Computed values

Calculations on YAgSn2S4 (space group P2/m, #10) with WC yield a calculated Eg of 0.43 eV.
Experimentally, MgSe (zincblende, F-43m) has a band gap of 4.0 eV. With M06, we obtain for MgSe (space group P4_2/mnm, #136) a calculated Eg of 4.39 eV.